HSE predicts that zinc replacing aluminum in alpha-Al2O3 (R-3c) (charge +1, spin 1, about C3 symmetry, nucleus: Al with 6 O at 1.84 to 1.96 Å, 1.9 Å from the atom with the most spin, mean of 3 alike) (remark: the isotropic part lacks core polarization) has a smallest-magnitude principal value of the ²⁷Al hyperfine tensor of -6.47 MHz, an intermediate-magnitude principal value of the ²⁷Al hyperfine tensor of -7.14 MHz and an aluminum-27 A-tensor principal value with the largest magnitude of -7.62 MHz.